When the (110) surface of stishovite (SiO2) [P42/mnm] (6.0 Å film) is calculated with GGA-PBE, the surface energy γ is 0.75 J/m2. As measured, SiO2 (amorphous) has a mean surface energy of 0.259 J/m² (296 K, heat of solution).

We ran SevenNet-0 (machine-learned potential) on the (001) surface of MnS [Fm-3m] (12.4 Å film) (remark: not the ground state) and found that its surface energy γ is 0.36 J/m2.

We ran PBE+D3(BJ) on the (100) face of Ag2CuSb [Pmn21] (9.2 Å thick film) (remark: doubtful: it includes the strain energy of another functional's geometry) and found that its surface energy γ is 1.03 J/m2.

We ran PET-MAD-S 1.6 (machine-learned potential) on the (111) face of body-centered cubic niobium (7.6 Å thick film) and found that its surface energy γ is 2.60 J/m2. When Nb (Im-3m) is measured, the mean surface energy is 2.1 J/m² (high temperature, near melting point).